Calculated properties

## ZnP₂ (zinc diphosphide) (Pna2₁), holes
r2SCAN + SOC results
Seebeck coefficient (1e+18 cm⁻³ doping, 300 K): 554 μV/K
Seebeck coefficient (1e+19 cm⁻³ doping, 300 K): 358 μV/K
Seebeck coefficient (1e+20 cm⁻³ doping, 300 K): 188 μV/K
Seebeck coefficient (1e+21 cm⁻³ doping, 300 K): 88 μV/K

## NiBi₂ (C2/m)
r2SCAN+rVV10 results
Ni RMS displacement per axis at 0 K: 0.047 angstrom
Bi RMS displacement per axis at 0 K: 0.036 angstrom

## Tl₂C₂O₄ (thallium oxalate) (P2₁/c)
r2SCAN+rVV10 results
rms displacement u_rms of Tl along [100] at T = 298 K: 0.145 angstrom
u_rms(Tl) along b at 298 K: 0.153 angstrom
root mean square atomic displacement (Tl, ∥ c, 298 K): 0.157 angstrom
rms displacement u_rms of C along [100] at T = 298 K: 0.146 angstrom
u_rms(C) along b at 298 K: 0.129 angstrom
root mean square atomic displacement (C, ∥ c, 298 K): 0.130 angstrom

## Ga₄GeSb₂Te (I-42m), electrons
r2SCAN + SOC results
remark: The undoped crystal's own electrons and holes change the coefficient by 10 μV/K or more up to 10¹⁸ per cm³ at 600 K and up to 10¹⁹ at 900 K, and the second set's often at heavier doping and lower temperature too. Those values hang on the gap, and on giving electrons and holes the same relaxation time. r2SCAN usually makes a gap too narrow. HSE06 gives these bands a gap of 0.74 eV
Seebeck coefficient (1e+18 cm⁻³ doping, 300 K): -310 μV/K
Seebeck coefficient (1e+19 cm⁻³ doping, 300 K): -142 μV/K
Seebeck coefficient (1e+20 cm⁻³ doping, 300 K): -55 μV/K

## PtRu2O6 (P-3m1)
r2SCAN results
Pt phonon band center: 193 1/cm
Ru phonon band center: 268 1/cm
O phonon band center: 498 1/cm

## ordered Hg₀.₅Zn₀.₅Se (Pna2₁)
HSE06 + SOC results
intrinsic carrier density at 600 K: 9e+14 cm⁻³
intrinsic carrier density at 900 K: 4.2e+16 cm⁻³

## Ca₁₁Al₁₄O₃₂ (C2)
r2SCAN results
remark: signs depend on the cell's orientation
Pockels tensor component r12 (electronic part): 0.15 pm/V
Pockels tensor component r61 (electronic part): 0.15 pm/V
Pockels tensor component r22 (electronic part): -0.23 pm/V
Pockels tensor component r63 (electronic part): 0.07 pm/V
Pockels tensor component r52 (electronic part): 0.07 pm/V
Pockels tensor component r41 (electronic part): 0.07 pm/V

## CsAu3S2 (P-3m1)
r2SCAN+rVV10 results
Cs RMS displacement per axis at 0 K: 0.052 angstrom
Au RMS displacement per axis at 0 K: 0.044 angstrom
S RMS displacement per axis at 0 K: 0.056 angstrom

## AcOBr (actinium oxybromide) (P4/nmm)
r2SCAN results
average LO phonon energy: 37 meV

## Ni₂NbBO₆ (Pnma)
r2SCAN+U and HSE06 results
static k value: 11.8

## Li₂ZnGeO₄ (lithium zinc orthogermanate) (Pmn2₁)
r2SCAN results
44 component of the elastic stiffness tensor in Voigt notation: 40.9 GPa
55 component of the elastic stiffness tensor in Voigt notation: 42.7 GPa
66 component of the elastic stiffness tensor in Voigt notation: 40.4 GPa

## Cu₃SiO₄ (I-42m)
r2SCAN results
remark: has imaginary modes; may be too low, without LO-TO splitting
highest lattice vibrational frequency: 869 1/cm